LAK + Boltzmann transport run on CuAl (C2/m) (20-1) plane, Al-terminated, no roughness or adsorbates, cut with its top layer 0.51 Å above the next (Al) layer, termination variant 1, primitive surface cell, cell with β = 125° (remark: the same calculation in r2SCAN missed its lab check on pure metals) finished: diffuseness 1 - p of electron scattering (share of drift momentum lost, 0 if specular) = 0.676, added resistivity times thickness per surface of a thick film (averaged over current directions) = 16.34 μΩ cm nm, added resistivity times thickness per surface of a thick film (current along [010]) = 8.07 μΩ cm nm, added resistivity times thickness per surface of a thick film (current along [102]) = 24.62 μΩ cm nm, diffuseness 1 - p of electron scattering (share of drift momentum lost, 0 if specular) (before relaxation) = 0.672, added resistivity times thickness per surface of a thick film (if it were fully diffuse) = 24.17 μΩ cm nm
PBEsol + Boltzmann transport run on CsCl-type IrAl(110) under a thin melt-quenched Ta layer, layer of 26 atoms per nm², mean of 2 samples, 101 Å² surface cell (remark: the same calculation in r2SCAN missed its lab check on pure metals; a learned potential made the layer; so thin a layer can crystallize, which makes the result depend on the cell; a wider cell would probably scatter more) finished: diffuseness 1 - p of electron scattering (share of drift momentum lost, 0 if specular) = 0.458, added resistivity times thickness per surface of a thick film (averaged over current directions) = 18.70 μΩ cm nm, added resistivity times thickness per surface of a thick film (current along [001]) = 15.82 μΩ cm nm, added resistivity times thickness per surface of a thick film (current along [1-10]) = 21.47 μΩ cm nm
LAK + Boltzmann transport run on fcc Cu(100) roughened by a half-monolayer strip of its own atoms between two straight steps, step spacing ≈ 12.6 Å, surface cell area 64 Å² (remark: the same calculation in r2SCAN missed its lab check) finished: diffuseness 1 - p of electron scattering (share of drift momentum lost, 0 if specular) = 0.269, added resistivity times thickness per surface of a thick film (averaged over current directions) = 3.07 μΩ cm nm, added resistivity times thickness per surface of a thick film (current along [011], parallel to the steps) = 1.39 μΩ cm nm, added resistivity times thickness per surface of a thick film (current along [01-1], across the steps) = 4.74 μΩ cm nm
PBEsol + Boltzmann transport run on fcc Rh(111) substrate with a thin melt-and-quench TiN coating, overlayer of 44 atoms/nm², configurational average (n = 2), 100 Å² surface supercell (remark: the same calculation in r2SCAN missed its lab check; a learned potential made the layer; so thin a layer can crystallize, which makes the result depend on the cell) finished: diffuseness 1 - p of electron scattering (share of drift momentum lost, 0 if specular) = 0.822, added resistivity times thickness per surface of a thick film = 4.29 μΩ cm nm
r2SCAN + Boltzmann transport run on Si-terminated fluorite-structure NiSi2(111) with 8.0 × 10¹⁴ C atoms/cm², randomly deposited and then annealed, average of 2 samples, as-cut top layer 0.78 Å above the next (Ni) layer, surface cell area 151 Å² (remark: this method missed its lab check on pure metals) finished: diffuseness 1 - p of electron scattering (share of drift momentum lost, 0 if specular) = 0.744, added resistivity times thickness per surface of a thick film = 22.56 μΩ cm nm
LAK + Boltzmann transport run on hcp Ru(11-20) with a C coverage of 7.5 atoms/nm², randomly deposited and annealed, mean value from 2 model surfaces, 80 Å² per periodic surface cell (remark: the same calculation in r2SCAN missed its lab check) finished: diffuseness 1 - p of electron scattering (share of drift momentum lost, 0 if specular) = 0.824, added resistivity times thickness per surface of a thick film (averaged over current directions) = 6.33 μΩ cm nm, added resistivity times thickness per surface of a thick film (current along [0001]) = 3.55 μΩ cm nm, added resistivity times thickness per surface of a thick film (current along [1-100]) = 9.10 μΩ cm nm
LAK + Boltzmann transport run on clean, flat (100) facet of MnP-structured PtSi with Si termination, terminated with the top layer 0.96 Å above the next ((Pt)) layer, (1×1) surface cell (remark: the same calculation in r2SCAN missed its lab check on pure metals) finished: diffuseness 1 - p of electron scattering (share of drift momentum lost, 0 if specular) = 0.254, added resistivity times thickness per surface of a thick film (averaged over current directions) = 8.03 μΩ cm nm, added resistivity times thickness per surface of a thick film (current along [010]) = 14.30 μΩ cm nm, added resistivity times thickness per surface of a thick film (current along [001]) = 1.87 μΩ cm nm, diffuseness 1 - p of electron scattering (share of drift momentum lost, 0 if specular) (before relaxation) = 0.331, added resistivity times thickness per surface of a thick film (if it were fully diffuse) = 31.61 μΩ cm nm
LAK + Boltzmann transport run on Si-terminated fluorite CoSi2(111) with a flat, clean surface, as-cut d12 = 0.77 Å, second layer (Co), 147 Å² surface cell (remark: the same calculation in r2SCAN missed its lab check on pure metals) finished: diffuseness 1 - p of electron scattering (share of drift momentum lost, 0 if specular) = 0.298, added resistivity times thickness per surface of a thick film = 5.68 μΩ cm nm, diffuseness 1 - p of electron scattering (share of drift momentum lost, 0 if specular) (before relaxation) = 0.299, added resistivity times thickness per surface of a thick film (if it were fully diffuse) = 19.05 μΩ cm nm
PBEsol + Boltzmann transport run on clean, flat (001) facet of MnP-structured PdSi with Si termination, terminated with the top layer 0.73 Å above the next ((Pd)) layer, (1×1) surface cell (remark: the same calculation in r2SCAN missed its lab check on pure metals) finished: diffuseness 1 - p of electron scattering (share of drift momentum lost, 0 if specular) = 0.226, added resistivity times thickness per surface of a thick film (averaged over current directions) = 4.58 μΩ cm nm, added resistivity times thickness per surface of a thick film (current along [010]) = 7.94 μΩ cm nm, added resistivity times thickness per surface of a thick film (current along [100]) = 1.21 μΩ cm nm, diffuseness 1 - p of electron scattering (share of drift momentum lost, 0 if specular) (before relaxation) = 0.216, added resistivity times thickness per surface of a thick film (if it were fully diffuse) = 20.26 μΩ cm nm
PBEsol + Boltzmann transport run on single H adsorbate per surface cell on the (010) surface of MnP-type NiSi, surface unit cell of area 114 Å² (remark: the same calculation in r2SCAN missed its lab check on pure metals) finished: diffuseness 1 - p of electron scattering (share of drift momentum lost, 0 if specular) = 0.615, added resistivity times thickness per surface of a thick film (averaged over current directions) = 13.36 μΩ cm nm, added resistivity times thickness per surface of a thick film (current along [100]) = 10.28 μΩ cm nm, added resistivity times thickness per surface of a thick film (current along [001]) = 16.44 μΩ cm nm, diffuse-scattering cross-section per defect = 25.2 Å², rise in resistivity times thickness over the clean surface's, scaled to one defect per nm² = 5.47 μΩ cm nm
LAK + Boltzmann transport run on single O adsorbate per surface cell on the (110) surface of CsCl-type IrAl, surface unit cell of area 101 Å² (remark: the same calculation in r2SCAN missed its lab check on pure metals; a wider cell would probably scatter more) finished: diffuseness 1 - p of electron scattering (share of drift momentum lost, 0 if specular) = 0.363, added resistivity times thickness per surface of a thick film (averaged over current directions) = 17.74 μΩ cm nm, added resistivity times thickness per surface of a thick film (current along [001]) = 8.27 μΩ cm nm, added resistivity times thickness per surface of a thick film (current along [1-10]) = 27.50 μΩ cm nm, diffuse-scattering cross-section per defect = 7.8 Å², rise in resistivity times thickness over the clean surface's, scaled to one defect per nm² = 3.83 μΩ cm nm
r2SCAN + Boltzmann transport run on fcc Ir(111) substrate with a thin melt-and-quench SiOCH coating, overlayer of 55 atoms/nm², configurational average (n = 2), 102 Å² surface supercell (remark: this method missed its lab check; a learned potential made the layer) finished: diffuseness 1 - p of electron scattering (share of drift momentum lost, 0 if specular) = 0.800, added resistivity times thickness per surface of a thick film = 4.69 μΩ cm nm
r2SCAN + Boltzmann transport run on Si-terminated MnP-type NiSi(001) under a thin melt-quenched TiN layer, 45 overlayer atoms per nm² in a surface cell of 103 Å², substrate cut with the next (Ni) layer 0.59 Å below its top layer, 2 samples averaged (remark: this method missed its lab check on pure metals; a learned potential made the layer; the bare face reconstructs in this cell; so thin a layer can crystallize, which makes the result depend on the cell) finished: diffuseness 1 - p of electron scattering (share of drift momentum lost, 0 if specular) = 0.675, added resistivity times thickness per surface of a thick film (averaged over current directions) = 11.94 μΩ cm nm, added resistivity times thickness per surface of a thick film (current along [010]) = 16.33 μΩ cm nm, added resistivity times thickness per surface of a thick film (current along [100]) = 7.58 μΩ cm nm
LAK + Boltzmann transport run on fcc Rh(100) with a single Ti adatom per supercell, surface unit cell of area 116 Å² (remark: the same calculation in r2SCAN missed its lab check) finished: diffuseness 1 - p of electron scattering (share of drift momentum lost, 0 if specular) = 0.550, added resistivity times thickness per surface of a thick film = 3.63 μΩ cm nm, diffuse-scattering cross-section per defect = 12.7 Å², rise in resistivity times thickness over the clean surface's, scaled to one defect per nm² = 0.84 μΩ cm nm
PBEsol + Boltzmann transport run on Al-terminated D022 Al3Ti(101) with a flat, clean surface, cut with its top layer 0.87 Å above the next (Al) layer, termination variant 1, primitive surface cell (remark: the same calculation in r2SCAN missed its lab check on pure metals) finished: diffuseness 1 - p of electron scattering (share of drift momentum lost, 0 if specular) = 0.353, added resistivity times thickness per surface of a thick film (averaged over current directions) = 10.78 μΩ cm nm, added resistivity times thickness per surface of a thick film (current along [010]) = 10.16 μΩ cm nm, added resistivity times thickness per surface of a thick film (current along [10-1]) = 11.41 μΩ cm nm, diffuseness 1 - p of electron scattering (share of drift momentum lost, 0 if specular) (before relaxation) = 0.385, added resistivity times thickness per surface of a thick film (if it were fully diffuse) = 30.57 μΩ cm nm
PBEsol + Boltzmann transport run on CsCl-type NiAl(110) with a thin melt-quenched SiC cap, overlayer of 43 atoms/nm², configurational average (n = 2), 93 Å² surface supercell (remark: the same calculation in r2SCAN missed its lab check on pure metals; a learned potential made the layer) finished: diffuseness 1 - p of electron scattering (share of drift momentum lost, 0 if specular) = 0.972, added resistivity times thickness per surface of a thick film (averaged over current directions) = 13.39 μΩ cm nm, added resistivity times thickness per surface of a thick film (current along [001]) = 8.97 μΩ cm nm, added resistivity times thickness per surface of a thick film (current along [1-10]) = 17.84 μΩ cm nm
PBEsol + Boltzmann transport run on CsCl-type NiAl(110) with a thin melt-quenched TaN cap, overlayer of 43 atoms/nm², configurational average (n = 2), 93 Å² surface supercell (remark: the same calculation in r2SCAN missed its lab check on pure metals; a learned potential made the layer) finished: diffuseness 1 - p of electron scattering (share of drift momentum lost, 0 if specular) = 1.014, added resistivity times thickness per surface of a thick film (averaged over current directions) = 13.96 μΩ cm nm, added resistivity times thickness per surface of a thick film (current along [001]) = 9.76 μΩ cm nm, added resistivity times thickness per surface of a thick film (current along [1-10]) = 18.19 μΩ cm nm
PBEsol + Boltzmann transport run on CsCl-type IrAl(110) with a thin melt-quenched Al2O3 cap, overlayer of 49 atoms/nm², configurational average (n = 2), 101 Å² surface supercell (remark: the same calculation in r2SCAN missed its lab check on pure metals; a learned potential made the layer; a wider cell would probably scatter more) finished: diffuseness 1 - p of electron scattering (share of drift momentum lost, 0 if specular) = 0.415, added resistivity times thickness per surface of a thick film (averaged over current directions) = 16.93 μΩ cm nm, added resistivity times thickness per surface of a thick film (current along [001]) = 12.14 μΩ cm nm, added resistivity times thickness per surface of a thick film (current along [1-10]) = 21.56 μΩ cm nm
r2SCAN + Boltzmann transport run on Al/Zr-terminated D023 Al3Zr(110) with a flat, clean surface, (1×1) slab (remark: this method missed its lab check on pure metals) finished: diffuseness 1 - p of electron scattering (share of drift momentum lost, 0 if specular) = 0.360, added resistivity times thickness per surface of a thick film (averaged over current directions) = 18.11 μΩ cm nm, added resistivity times thickness per surface of a thick film (current along [1-10]) = 14.40 μΩ cm nm, added resistivity times thickness per surface of a thick film (current along [001]) = 22.05 μΩ cm nm, diffuseness 1 - p of electron scattering (share of drift momentum lost, 0 if specular) (before relaxation) = 0.302, added resistivity times thickness per surface of a thick film (if it were fully diffuse) = 50.28 μΩ cm nm
r2SCAN + Boltzmann transport run on bcc Mo(211) roughened by 0.25 monolayer of its own atoms on random lattice sites, mean of 2 samples, 146 Å² surface cell (remark: this method missed its lab check) finished: diffuseness 1 - p of electron scattering (share of drift momentum lost, 0 if specular) = 0.742, added resistivity times thickness per surface of a thick film (averaged over current directions) = 8.51 μΩ cm nm, added resistivity times thickness per surface of a thick film (current along [1-1-1]) = 7.55 μΩ cm nm, added resistivity times thickness per surface of a thick film (current along [01-1]) = 9.47 μΩ cm nm
LAK + Boltzmann transport run on (001)-oriented θ-CuAl2 surface ending in a layer of Al and bearing a single O adatom in each cell, surface unit cell of area 144 Å² (remark: the same calculation in r2SCAN missed its lab check on pure metals) finished: diffuseness 1 - p of electron scattering (share of drift momentum lost, 0 if specular) = 0.319, added resistivity times thickness per surface of a thick film = 6.46 μΩ cm nm, diffuse-scattering cross-section per defect = 20.1 Å², rise in resistivity times thickness over the clean surface's, scaled to one defect per nm² = 4.07 μΩ cm nm
LAK + Boltzmann transport run on Si-terminated fluorite NiSi2(111) under a thin melt-quenched TaN layer, layer of 44 atoms per nm², mean of 2 samples, cut with its top layer 0.78 Å above the next (Ni) layer, 151 Å² surface cell (remark: the same calculation in r2SCAN missed its lab check on pure metals; a learned potential made the layer) finished: diffuseness 1 - p of electron scattering (share of drift momentum lost, 0 if specular) = 0.802, added resistivity times thickness per surface of a thick film = 25.11 μΩ cm nm
r2SCAN + Boltzmann transport run on C54 TiSi2(001) with one adsorbed Al atom per cell, 157 Å² surface cell, with a the shortest axis and c the longest (remark: this method missed its lab check on pure metals; the bare face reconstructs in this cell) finished: diffuseness 1 - p of electron scattering (share of drift momentum lost, 0 if specular) = 0.482, added resistivity times thickness per surface of a thick film (averaged over current directions) = 7.92 μΩ cm nm, added resistivity times thickness per surface of a thick film (current along [100]) = 8.49 μΩ cm nm, added resistivity times thickness per surface of a thick film (current along [010]) = 7.34 μΩ cm nm, diffuse-scattering cross-section per defect = 34.5 Å², rise in resistivity times thickness over the clean surface's, scaled to one defect per nm² = 5.66 μΩ cm nm
LAK + Boltzmann transport run on Ni-terminated CsCl-type NiAl(111) with a flat, clean surface, primitive surface cell (remark: the same calculation in r2SCAN missed its lab check on pure metals) finished: diffuseness 1 - p of electron scattering (share of drift momentum lost, 0 if specular) = 0.802, added resistivity times thickness per surface of a thick film = 12.73 μΩ cm nm, diffuseness 1 - p of electron scattering (share of drift momentum lost, 0 if specular) (before relaxation) = 0.807, added resistivity times thickness per surface of a thick film (if it were fully diffuse) = 15.86 μΩ cm nm